Calculated properties

Te5 Zr1 (Cmcm) / PBE+D3(BJ) / volume 32 Å³/atom
Ba3Al2Si2 (Immm), (010) surface, 7.7 Å film / PBE / density of states within about 0.2 eV of the Fermi level 0.720 states/eV per atom
Hg3 Li1 (P63/mmc), In substituting for Li (In(Li)), 1-in-6 doping, with +1.2% equibiaxial strain parallel to (0001) / PET-OMAD-S (machine-learned potential) / substitution energy 1.1 eV
Ga3 Ge4 Te4 Tl1 (Cm), nanosheet, thickness of 2 layers / PBE+D3(BJ) (remark: doubtful: the gap is so narrow that the bands may be crossed or inverted) / calculated band gap 0.1 eV
S1 Sb4 Se2 Te3 (Cm), nanosheet, 1L / HSEsol (remark: doubtful) / electron affinity 4.1 eV
Cu2 S2 Sr1 (I4/mmm) / PBEsol / lattice constant a 3.736 Å / lattice constant c 12.28 Å
RhSn (P213), (001) surface, 7.6 Å film / PBEsol / work function 4.5 eV
Mg2 Zn1, (001)-oriented film, roughly 14 Å in thickness, outermost Mg sites occupied by Cd / PBEsol / work function 4.0 eV